hydroxylated α-cristobalite SiO₂(101) (single silanols, 4.9 OH/nm²), band of the Si-O stretch of OH bonded to Si (the lower in wavenumber of 2 such; one mode per cell) at the reacting site after the step O-SiH2I* + H2O → O-SiH2(OH)* + HI (earlier: SiH2I2 binds at O-H and loses I as HI), 1.6 nm² supercell / rev-vdW-DF2 (remark: the product may have lower forms) / mean bond length ⟨r⟩ of the stretching bonds: 1.661 Å
clean Si(001)-2×1, band of the Si-Si stretch of SiH2 bonded to two Si (mixed with the motion of the slab's own bonds; the lower in wavenumber of 2 such; one mode per cell) at the reacting site after the step SiH2(g) → SiH2* (at the two atoms of one dimer (bare Si and bare Si)), 2.4 nm² cell / DFT (PBEsol) (remark: the product may have lower forms) / mean bond length ⟨r⟩ of the stretching bonds: 2.329 Å